Calculated properties

Q: What does PBEsol ΔSCF on HSE06 geometries give for a Si atom (bonded to 3 Si at 2.35 to 2.39 Å; 0.0 Å from the defect's centre; 0.9 Å into the Si from the interface) at a Si dangling bond (backed by three Si, a centre of the Pb family) (charge -1; 0.9 Å into the Si from the interface) in a stack of SiO$_2$ film on the Si(001) substrate in model 2 (remark: atoms' shifts narrowly missed their lab check; one small model of the interface; the frozen core made Si's shifts 12% too large in test molecules)?
A: The ΔBE (Si 2p, same atom, with defect minus without) is -1.35 eV, the ΔE$_B$^initial(Si 2p) vs. the same atom without the defect is -1.01 eV and the final-state contribution to the Si 2p core-level shift relative to the same atom without the defect is -0.34 eV.

Task: estimate the r2SCAN-D4/SMD//B3LYP-D4 result for the aqueous cleavage of the Si-O bond of Si(OH)3-OAl(OH)3⁻ (a cluster model of a silicate of Al) by H3PO4 (3 further explicit waters, etchant at 1 mol/L, associative path) (remark: this method missed its lab check; includes the metal's uptake of water; the metal may hold too few waters; forms with a further bridge, which can be much lower, were left out).
Answer: G$_{rel}$ of the product complex (25 °C, reference: infinitely separated reactants) -18.5 kJ/mol

Task: estimate the r2SCAN with spin–orbit coupling + Boltzmann transport with a constant relaxation time result for cubic Laves phase Al$_2$Y (r2SCAN structure) (remark: the same calculation in r2SCAN missed its lab check on Hall coefficients for a constant mean free path).
Answer: ordinary Hall coefficient R$_0$ in the weak-field limit at 295 K (negative for electron-like carriers) 2.87 ×10⁻¹⁰ m³/C

Q: What does transition-state theory on ωB97M-V//r2SCAN+rVV10 give for the reaction Ru(tmm)(CO)3 → Ru(tmm)(CO)2* + CO (Ru(tmm)(CO)3 = tricarbonyl(trimethylenemethane)ruthenium) on (101) face of α-cristobalite (SiO$_2$) bearing 4.9 chlorine atoms per square nanometer (1.63 nm² cell, gas at 10 Pa) (remark: r2SCAN+rVV10 missed its lab check on sticking probabilities)?
A: The log10 of the net rate per site in s⁻¹ at 150 °C, for this reaction in the absence of competing ones is -13.2, the log10 of the net rate per site in s⁻¹ at 250 °C, for this reaction in the absence of competing ones is -10.5, the log10 of the net rate per site in s⁻¹ at 350 °C, for this reaction in the absence of competing ones is -8.6 and the log10 of the net rate per site in s⁻¹ at 450 °C, for this reaction in the absence of competing ones is -7.3.

Q: What does r2SCAN give for an O atom (bonded to 2 In, 1 Ga and 1 Zn; 3.48 Å from the defect) at an O vacancy (charge 0; the missing O was bonded to 2 Ga and 1 Zn; nearest metals Zn at 1.6 Å, Ga at 1.8 Å, Ga at 1.8 Å, Zn at 3.2 Å and In at 3.4 Å) in amorphous InGaZnO$_4$ generated with a cooling rate of 270 K/ps (remark: not checked against measurements; a learned potential made the glass; with the core hole its sign may differ)?
A: The initial-state O 1s core-level binding energy shift relative to the O average in the defect-free film is -0.06 eV and the O 1s binding energy shift without final-state effects, relative to the same atom in the absence of the defect is 0.13 eV.

Q: What does PBE0-D3(BJ) on r2SCAN+rVV10 geometries give for one Ar atom in amorphous SiO$_2$ network averaging 1/6 OH group per Si atom (model stoichiometry Si$_{36}$O$_{75}$H$_6$) (at one cell's bottleneck, in a ring of 11 Si and 11 O atoms, centred 1.51 Å from the nearest atom of the undisturbed glass, closest contact Ar to H 2.49 Å) (remark: not checked against measurements; the glass is a bond-switching model)?
A: The permeation activation energy E$_P$ (maximum along the most favorable pathway through the glass, measured from the free gas) is 1.45 eV and the energy barrier for diffusion along the easiest path through the glass (highest point minus lowest-energy site) is 1.63 eV.

Task: estimate the transition-state theory on optB88-vdW//r2SCAN+rVV10 result for the reaction Mo(PhEt)2 → C16H19Mo* + H* (by C-H scission; Mo(PhEt)2 = bis(ethylbenzene)molybdenum) at a full inhibitor layer of ethanol (bound by EtOH → C2H5O* + ½ H2; 6.7 per nm²) on W (110), bare (1.48 nm² cell, gas at 10 Pa) (remark: not checked against measurements; an unconfirmed saddle; assumes that the H is carried off; with estimated vibrations).
Answer: log10 of the net rate per site in s⁻¹ at 150 °C, for this reaction in the absence of competing ones -20.1, log10 of the net rate per site in s⁻¹ at 250 °C, for this reaction in the absence of competing ones -16.8 and log10 of the net rate per site in s⁻¹ at 350 °C, for this reaction in the absence of competing ones -14.6

Task: estimate the rev-vdW-DF2//r2SCAN+rVV10 result for the reaction aniline → NHPh* + H* (by N-H scission) on (0001) surface of ruthenium with all fcc hollow sites occupied by hydrogen atoms (1.01 nm² cell) (remark: not checked against measurements).
Answer: energy change of reaction from isolated reactants to adsorbed products 1.12 eV

Q: What does RPBE + Boltzmann transport with electron-phonon scattering give for rocksalt titanium carbide (space group Fm$\bar{3}$m, No. 225) (remark: the same calculation in r2SCAN missed its lab check on Hall coefficients for a constant mean free path)?
A: The ordinary Hall coefficient R$_0$ in the weak-field limit at 295 K (negative for electron-like carriers) is 0.663 ×10⁻¹⁰ m³/C and the phonon-limited Hall mobility μ$_H$ at 295 K is 4.8 cm² V⁻¹ s⁻¹.

Q: What does ωB97X-D3(BJ) give for the gas-phase reaction MoOCl4 + Si(OCH3)(OSiH3)3 → MoO(OSi(OSiH3)3)Cl3 + CH3Cl (second reactant: a molecular model of a methoxy group; surface modeled: silica) (remark: the new group bends back onto the metal, which a surface may not allow)?
A: The ΔS of reaction at 1 bar and 298 K is -51.5 J/(mol K) and the ΣZPE(products) − ΣZPE(reactants) is -0.2 kJ/mol.

Task: estimate the PBE0-D3(BJ)//ωB97X-D3(BJ) result for the gas-phase dissociative ionization e⁻ + MnMe(CO) → MnMe + CO⁺ + 2 e⁻ (remark: not checked against measurements; a structure keeps a stray imaginary mode; a ground state's spin is unsure).
Answer: thermochemical threshold E$_{th}$(0 K) 14.90 eV

Q: What does r2SCAN-D4/SMD//B3LYP-D4 with no outer waters give for the aqueous conversion of [In(CH3N5)(OH)(H2O)4]²⁺ (octahedral, singlet, ligand bound by 1 ring N, protonated at ring N) to [In(CH3N5)(OH)(H2O)5]²⁺ (pentagonal bipyramidal, singlet, ligand bound by 1 ring N, protonated at ring N) (balanced by liquid water; ligand, in any protonation state: 5-aminotetrazolate) (remark: not checked against measurements)?
A: The ΔG⦵ at 25 °C is 20.9 kJ/mol.